Calculated properties

Formula; Method; Remark; Formation energy [eV atom⁻¹]
melt-quenched amorphous Si20As24Se56; r²SCAN+D3; a learned potential made the glass; -0.216